Q: What does r²SCAN+rVV10 give for Sr2BiI (R-3m, #166)?
A: The density is 5.27 g cm⁻³, the energy above the convex hull of competing phases is 14 meV per atom and the E_coh per atom is 3.44 eV atom⁻¹.

Task: estimate the DFT-r2SCAN result for chalcopyrite copper aluminum disulfide.
Answer: density 3.50 g cm⁻³, energy above the convex hull of competing phases -62 meV per atom and E_coh per atom 4.32 eV atom⁻¹
In experiments on CuAlS2 (I-42d), the density is 3.47 g/cm³ (chalcopyrite).